First-principles data

Within transition-state theory on optB88-vdW//r2SCAN+rVV10, the reaction [C6H5N]H* + Hf(NMe2)4 → [C6H5N]Hf(NMe2)3* + HNMe2 (Hf(NMe2)4 = tetrakis(dimethylamido)hafnium) at a full inhibitor layer of aniline (bound by aniline + OH* → C6H6N* + H2O; 4.3 per nm²) on amorphous InGaZnO4 with 6.9 OH per nm² (1.16 nm² cell, gas at 10 Pa) (remark: not checked against measurements; a higher saddle may lie on the way; from a constrained structure, not a true saddle; one patch of a glass that a learned potential made; the slab has a lower form; with estimated vibrations) is found to have a log10 of the site-normalized net reaction rate in s⁻¹ at 150 °C, with competing channels neglected of -30.4, a log10 of the site-normalized net reaction rate in s⁻¹ at 250 °C, with competing channels neglected of -25.7 and a log10 of the site-normalized net reaction rate in s⁻¹ at 350 °C, with competing channels neglected of -22.5.
Within r2SCAN+rVV10, the reaction Si-O + H2 → Si-H + H-O of one molecule with one Si-O bond in SiO2 in non-crystalline form (prior to gas exposure, at one typical 1.63 Å bond between the Si to be attacked (bound to 4 O) and the leaving O (bound to 2 Si, bond angle 142°)) (remark: a learned potential made the glass) is found to have a Bader charge on Si at the site of attack of 3.28 e and a QTAIM charge of the leaving O atom of -1.63 e.